| Compound | Symmetry | Case | Theory | Average outward relaxation of the first-neighbor shell around the defect [Å] | Maximum host-atom displacement [Å] |
|---|---|---|---|---|---|
| ScAgSe2 | R3m, #160 | neutral Sc vacancy defect (Vac_Sc), 28-atom host supercell | r²SCAN | -0.020 | 0.289 |
| ScGaN2 | C2/m | neutral Ga vacancy, 32-atom cell | r²SCAN | 0.175 | 0.251 |
| Mg14InBi | P-6m2 | neutral Mg vacancy (next to 12 Mg), 48-atom cell | r²SCAN | -0.015 | 0.040 |
| NbWMo2Se8 | Imm2, #44 | neutral Se vacancy defect (Vac_Se) (site 4 of 4), 24-atom host supercell | r²SCAN+rVV10 | -0.189 | 0.256 |
| Y3Sc3In2N8 | P2/m, #10 | neutral In vacancy defect (Vac_In) (site 2 of 2), 32-atom host supercell | r²SCAN | 0.083 | 0.102 |
| Ti4MoIr3 | I4/mmm, #139 | neutral Ir-on-Mo antisite defect (Ir_Mo), 32-atom host supercell | r²SCAN | 0.021 | 0.031 |
| ZrIBr2 | Amm2, #38 | neutral Br vacancy defect (Vac_Br) (site 3 of 3), 32-atom host supercell | r²SCAN+D3(BJ) | 0.175 | 0.284 |
| ThFeH6 | R-3m, #166 | neutral Th vacancy defect (Vac_Th), 32-atom host supercell | HSE | 0.082 | 1.411 |
| RbTl3I4 | Cmmm | neutral I vacancy (next to 1 Rb and 5 Tl), 32-atom cell | r²SCAN | -0.103 | 0.413 |
| Mo2Si3C5 | Cm | neutral Si-on-Mo antisite, 30-atom cell | r²SCAN | -0.135 | 0.360 |
| Ba2SrInO | P4/mmm, #123 | neutral In vacancy defect (Vac_In), 40-atom host supercell | r²SCAN | 0.073 | 0.234 |
| Ta2Nb5 | I4/mmm | neutral Nb vacancy (site 1 of 3), 35-atom cell | r²SCAN | -0.077 | 0.089 |
| Pd2InO4 | I41/a, #88 | neutral In vacancy defect (Vac_In), 28-atom host supercell | r²SCAN | 0.160 | 0.212 |
| ordered Sc0.125In0.125Al0.75N | P3m1, #156 | neutral N vacancy defect (Vac_N) (site 6 of 8), 64-atom host supercell | r²SCAN | 0.044 | 0.066 |
| Sc2IrPtIn4 | Amm2, #38 | neutral In vacancy defect (Vac_In) (12-fold site), 24-atom host supercell | r²SCAN | -0.062 | 0.243 |
| MgAu5Al | P4/mmm, #123 | neutral Au-on-Mg antisite defect (Au_Mg), 28-atom host supercell | r²SCAN | 0.024 | 0.031 |
| Mg4La2IrCu | Amm2, #38 | neutral Mg vacancy defect (Vac_Mg) (next to 2 Cu, 1 Ir, 5 La and 4 Mg), 24-atom host supercell | r²SCAN | -0.007 | 0.125 |
| CaIn6Sn | P4/mmm | neutral In vacancy (site 2 of 2), 32-atom cell | r²SCAN | -0.062 | 0.235 |
| TiCu2Al | P2/m, #10 | neutral Cu vacancy defect (Vac_Cu) (next to 4 Al, 6 Cu and 2 Ti), 36-atom host supercell | r²SCAN | 0.005 | 0.409 |
| Y3NbFe8 | Cm, #8 | neutral Y vacancy defect (Vac_Y) (next to 12 Fe, 3 Nb and 1 Y), 36-atom host supercell | r²SCAN | -0.081 | 0.372 |
| ordered ZnSi0.5Ge0.5P2 | I-4, #82 | neutral Zn-on-Ge antisite defect (Zn_Ge), 40-atom host supercell | r²SCAN | 0.012 | 0.055 |
| Ni6Zn2Ge | P-62m, #189 | neutral Ni vacancy defect (Vac_Ni) (13-fold site), 27-atom host supercell | r²SCAN | -0.005 | 0.075 |
| MnFeSi2 | P4/mmm, #123 | neutral Si-on-Fe antisite defect (Si_Fe), 32-atom host supercell | r²SCAN | 0.114 | 0.118 |
| BaH2At | Cm, #8 | neutral Ba vacancy defect (Vac_Ba) (site 1 of 2), 32-atom host supercell | GGA-PBEsol | 0.388 | 1.212 |